Computed values

Ba$_{2}$ZrRuO$_{6}$ [P4/mmm, tetragonal], Cs-on-Ba substitution (Cs$_\text{Ba}$), 1 in every 8 substituted / DFT-PBEsol (remark: doubtful) / substitution energy E$_{sub}$ 3.7 eV
YNbSe4 [P2/m], Ti substituting for Nb, 1 in 4 / rev-vdW-DF2 / substitution energy E$_{sub}$ -0.7 eV
Hg$_{4}$Se$_{3}$Te [P3m1, trigonal], Ag-on-Hg substitution (Ag$_\text{Hg}$) (site 1 of 4), 1 in every 16 substituted / r2SCAN+D3(BJ) (remark: doubtful: it includes the strain energy of another functional's geometry) / substitution energy E$_{sub}$ 0.4 eV
Zr3SiO8 [Cmmm], Bi substituting for Zr (site 2 of 2), 1 in 6 / optB88-vdW / substitution energy E$_{sub}$ 8.2 eV
Cd$_{4}$S$_{3}$Se [R-3m, rhombohedral], Br-on-S substitution (Br$_\text{S}$) (site 2 of 2), 1 in every 12 substituted / DFT-PBEsol / substitution energy E$_{sub}$ -0.3 eV
phosphorus, As substitutional (As$_\text{P}$) in a sheet, in-plane biaxial strain ε = +0.8%, substitution fraction 1/32 / vdW-DF-C09 (remark: doubtful: it includes the strain energy of another functional's geometry) / substitution energy E$_{sub}$ 0.3 eV
PTO [Pm, monoclinic], Bi-on-Pb substitution (Bi$_\text{Pb}$), 1 in every 6 substituted / MACE-MPA-0 (machine-learned potential) / substitution energy E$_{sub}$ 0.7 eV
KLaTa$_{2}$O$_{6}$ [Cmmm, orthorhombic], F-on-O substitution (F$_\text{O}$) (site 1 of 3), 1 in every 18 substituted / SevenNet-l3i5 (machine-learned potential) / substitution energy E$_{sub}$ 1.1 eV
SnMoSe$_{4}$ [P-6m2, hexagonal], I-on-Se substitution (I$_\text{Se}$) (next to 3 Mo), 1 in every 16 substituted / PET-OMat-S (machine-learned potential) (remark: doubtful: it includes the strain energy of another functional's geometry) / substitution energy E$_{sub}$ 0.8 eV
B2 LaHg, Hf-on-La substitution (Hf$_\text{La}$), 1 in every 16 substituted / PET-OMAD-S (machine-learned potential) / substitution energy E$_{sub}$ 1.7 eV
δ-molybdenum mononitride [P6$_{3}$mc, hexagonal], Sb-on-Mo substitution (Sb$_\text{Mo}$) (site 2 of 2), 1 in every 16 substituted / PET-OMat-S (machine-learned potential) / substitution energy E$_{sub}$ 5.3 eV
PdPb$_{2}$ [I4/mcm, tetragonal], Cu-on-Pd substitution (Cu$_\text{Pd}$), 1 in every 8 substituted / DFT-PBE / substitution energy E$_{sub}$ 0.8 eV
BaNa2S2 [P-3m1], As substituting for S, 1 in 12 / DFT-r2SCAN / substitution energy E$_{sub}$ 3.4 eV
CdZn$_{2}$Te$_{3}$ [P6$_{3}$mc, hexagonal], Al-on-Zn substitution (Al$_\text{Zn}$) (site 1 of 2), 1 in every 12 substituted / DFT-r2SCAN (remark: doubtful) / substitution energy E$_{sub}$ 1.2 eV
VWN$_{2}$ [Pmm2, orthorhombic], Mo-on-W substitution (Mo$_\text{W}$), 1 in every 8 substituted / DFT-PBEsol / substitution energy E$_{sub}$ -0.4 eV
WRuO$_{4}$ [Cmmm, orthorhombic], F-on-O substitution (F$_\text{O}$) (next to 2 Ru and 1 W), doped at 1 in 16, biaxially strained by -2% in the (010) plane (tetragonal {110}) / DFT-PBEsol (remark: doubtful: it includes the strain energy of another functional's geometry) / substitution energy E$_{sub}$ 0.3 eV